OH-covered SiO2 (101) surface (α-cristobalite model) with 4.9 (Si-O)3Si-OH groups per nm², etch step (*CH2)(*O)2SiF + H(g) → (*O)2SiF• + *CH3 (H• breaking the Si-C back bond, from the C side; CH2 in place of one of the site's O neighbours), 1.63 nm² cell by r²SCAN+rVV10 => C-H distance at the transition state (a bond that the reaction forms) 1.41 Å, Si-C distance at the transition state (a bond that the reaction breaks) 2.16 Å, lower bound on the transition state's imaginary frequency 1062 cm-1
dimerized Si(100)-(2×1) with one terminal Si-F bond per dimer atom, etch step (*Si)2CF2 + HF(g) → (*Si)CHF2 + *SiF (HF breaking the C-Si back bond; once the site has reacted with 1 F2; C in place of the reacting Si atom), 1.18 nm² cell by r²SCAN+rVV10 => C-H distance at the transition state (a bond that the reaction forms) 1.44 Å, Si-F distance at the transition state (a bond that the reaction forms) 2.11 Å, H-F distance at the transition state (a bond that the reaction breaks) 1.15 Å, C-Si distance at the transition state (a bond that the reaction breaks) 2.58 Å, lower bound on the transition state's imaginary frequency 1111 cm-1
bare ruthenium(0001), reaction OctPO3H2 → C8H18O3P* + H* (by C-H scission; OctPO3H2 = octylphosphonic acid), 1.57 nm² cell by r²SCAN+rVV10 (remark: crowded by its periodic images) => C-H distance at the transition state (a bond that the reaction breaks) 1.41 Å, lower bound on the transition state's imaginary frequency 868 cm-1
bare C54-TiSi2(001), reaction Ru(dmpd)2 → C14H21Ru* + H* (by C-H scission; Ru(dmpd)2 = bis(2,4-dimethylpentadienyl)ruthenium), 1.57 nm² cell by r²SCAN+rVV10 (remark: other bonds change too; the slab has a lower form) => C-H distance at the transition state (a bond that the reaction breaks) 1.60 Å, lower bound on the transition state's imaginary frequency 1044 cm-1, zero-point correction to the transition-state energy (relative to the separated reactants) -0.27 eV
bare Cu(111), reaction MeSO3H → CH3O3S* + H* (by C-H scission; MeSO3H = methanesulfonic acid), 0.88 nm² cell by r²SCAN+rVV10 => C-H distance at the transition state (a bond that the reaction breaks) 1.65 Å, lower bound on the transition state's imaginary frequency 1080 cm-1
bare tungsten(110), reaction SiMe3Cl → C3H8ClSi* + H* (by C-H scission; SiMe3Cl = chlorotrimethylsilane), 1.13 nm² cell by r²SCAN+rVV10 => C-H distance at the transition state (a bond that the reaction breaks) 1.48 Å, lower bound on the transition state's imaginary frequency 1129 cm-1, zero-point correction to the transition-state energy (relative to the separated reactants) -0.17 eV
H-terminated In0.25Ga0.75N(000-1), reaction Mg(C5H5)2(g) + H* → MgC5H5* + C5H6(g) (exchange with a surface group; the molecule's C atom bonds to the surface group's H atom, and the rest of the molecule stays on the surface) at a surface N atom, H on three top atoms in four, 1.11 nm² cell by r²SCAN+rVV10 (remark: one random arrangement of the alloy) => C-H distance at the transition state (a bond that the reaction forms) 1.35 Å, Mg-C distance at the transition state (a bond that the reaction breaks, shortest of 5) 2.56 Å, Mg-C distance at the transition state (a bond that the reaction breaks, longest of 5) 2.77 Å, N-H distance at the transition state (a bond that the reaction breaks) 1.41 Å, lower bound on the transition state's imaginary frequency 1092 cm-1
bare molybdenum(110), reaction PhCOOH → C7H5O2* + H* (by C-H scission; PhCOOH = benzoic acid), 1.12 nm² cell by r²SCAN+rVV10 => C-H distance at the transition state (a bond that the reaction breaks) 1.70 Å, lower bound on the transition state's imaginary frequency 1104 cm-1